DFT results

| Compound | Case | Method | Average in-plane Young's modulus of the sheet [N/m] |
|---|---|---|---|
| SnS2 | sheet | PET-OMAD-S (machine-learned potential) | 84.74 |
| BaSb2Te4 | isolated sheet | DFT-PBEsol | 60.50 |
| cadmium bromide (CdBr2) | isolated sheet | DFT-PBE | 22.33 |
| mercury tin sulfide (HgSnS2) | isolated sheet | PET-MAD-S 1.6 (machine-learned potential) | 30.48 |
| NbTe2 | sheet | SevenNet-0 (machine-learned potential) | 26.65 |
| BiSbS3 | isolated sheet | DFT-PBEsol | 71.99 |
| titanium selenide (TiSe2) | isolated sheet | SevenNet-0 (machine-learned potential) | 33.21 |
| ZrSeTe | isolated sheet | DFT-r2SCAN | 61.32 |